Crystal & System & Functional & Remark & Result \\
\hline
aqueous [MoO$_{2}$(C$_{2}$HO$_{4}$)$_{2}$(C$_{2}$H$_{2}$O$_{4}$)] complex & octahedral, singlet, ligand bound by 4 carboxyl O, protonated at carboxyl O ×4; ligand, in any protonation state: oxalate & B3LYP-D4/C-PCM with 12 explicit outer waters & - & d$_{av}$(Mo–O_carboxyl) 2.134 angstrom; mean bond length ⟨Mo–O$_{oxo}$⟩ 1.692 angstrom; number of hydrogen bonds accepted from the solute by outer-shell water molecules 3; H-bond count with outer waters (solute as acceptor) 5 \\
Re_Ni substitutional defect in amorphous Ni$_{50}$Ta$_{50}$ & averaged over the different sites & PBEsol on r2SCAN geometries & the same calculation in r2SCAN missed its lab check; a learned potential made the glass; only 2 sites gave a value; sites were chosen for an easy hop of the host's atom & difference in vacancy-mediated diffusion activation energy from Ni self-diffusion, taken as barrier difference less vacancy binding energy -0.26 eV \\